Computed values

## 10 µm, 2×10¹⁵ cm⁻³ doped 2H-BP drift layer
PBE electron-phonon scattering with PBE bands corrected to HSE06, in an energy-diffusion equation results
electron drift velocity at breakdown: 1.05 10⁷ cm/s

## 20 µm 4H-AlGaN₂ drift layer doped at 2×10¹⁵ cm⁻³
PBE electron-phonon scattering with PBE bands corrected to HSE06, in an energy-diffusion equation results
electron drift velocity at breakdown: 0.747 10⁷ cm/s